When Lu-doped m-Hf0.5Zr0.5O2 (P21/c), 6.25 cat% Lu, with 1.56% compensating O vacancies (epitaxially strained to the (001) plane of the polar phase at +2% biaxial strain, in its own lowest-energy orientation, single Hf15Zr15Lu2O63 SQS) is calculated with GGA-PBEsol (remark: not checked against measurements), the minimum pseudocubic lattice parameter is 5.144 Å, the median of the three pseudocubic lattice parameters is 5.146 Å and the pseudocubic long-axis length is 5.353 Å. When the gas-phase reaction CH3CH2OH + Si(O)(OSiH3)2 → Si(OH)(OSiH3)2(OCH2CH3) (second reactant: a molecular model of a silanone, which is an Si=O; surface modeled: silica) is calculated with CCSD(T)//ωB97X-D3(BJ) (remark: not checked against measurements), the ΔH of reaction at 298 K is -304.6 kJ/mol. When the first intermediate in the aqueous cleavage of the Si-N bond of Si(NH2)2-NH in the ring Si(NH2)2NH(SiH2NH) (a cluster model of silicon nitride) by F⁻ (3 further explicit waters, etchant at 1 mol/L, associative path; at this point: adduct) is calculated with ωB97M-V/SMD//B3LYP-D4, the Wiberg bond order (WBO) of the silicon–nitrogen bond to the leaving group is 0.52, the partial charge on the central Si from IAO population analysis is 1.75 e, the leaving N atom charge (IAO) is -1.19 e and the Wiberg bond order of the new Si–F bond is 0.45. We ran ωB97X-D3(BJ) on gaseous TiCl4(PH3)⁺ (doublet, in loosely held pieces, cation of: tetrachloro(phosphine)titanium) (remark: DFT may falsely share the charge between the ion's pieces) and found that its zero-point energy correction is 0.884 eV. We ran rev-vdW-DF2 on the reaction Ti(CH3CH(CH3)O)* → Ti(CH3C(CH3)O)* + H* on Si-terminated C49-TiSi2(021) (axes a < c < b) (remark: the barrier may be too low, as DFT didn't follow the whole path) and found that its C-H bond length in the transition state (breaking bond) is 2.03 Å, its TS imaginary mode frequency with a frozen slab (absolute value) is 34 1/cm, its Q_ads^TS (Bader, net) is 0.68 e and its zero-point energy contribution to the forward activation barrier is -0.19 eV. We ran RPBE on Co-site Ag at an ⟨a⟩ edge dislocation of the prismatic slip system in cobalt (Co) (P63/mmc, no. 194) (slip vector 1/3⟨11-20⟩, slip plane (1-100), dislocation line parallel to [0001], linear defect density 1 per 8.2 Å) and found that its shortest interatomic distance to Ag at the core is 2.56 Å, its net charge of Ag at the dislocation core from Löwdin population analysis is 0.30 e, its lowest-energy site to core center distance is 1.4 Å and its excess Voronoi cell volume at its preferred segregation site in the solute-free core is 18.3 %. We ran GGA-PBEsol on Ti at the Σ13 (431)[-111] symmetric tilt grain boundary in fcc Cu (one solute atom per 0.98 nm²) (remark: the same calculation in r2SCAN missed its lab check) and found that its lowest segregation energy, referenced to a substitutional site in bulk Cu (negative values favour segregation) is -0.64 eV. We ran r²SCAN+SOC on BaPt2Cd4 (P42/mnm, no. 136) (after r2SCAN structural relaxation) and found that its Fermi velocity averaged over the Fermi surface is 7.58 ×10⁵ m/s.